Compound & Space group & System & Method & Result \\
\hline
strontium selenide (SrSe3) & Pc & - & PBEsol & mean distance from the Sr site to its 7 nearest neighbours 3.156 Å \\
magnesium mercury zinc selenide (Mg2HgZn3Se6) & P3m1 & - & PBEsol & mean electron effective mass 0.07 m_e \\
V3Cu & Cmmm & at 20 GPa & r²SCAN & longest distance from V to its first shell of neighbours 2.995 Å; change in volume -8.622 % \\
Cd4BeSeTe4 & R3m & - & PBEsol & hole mass (harmonic mean over directions) 0.175 m_e \\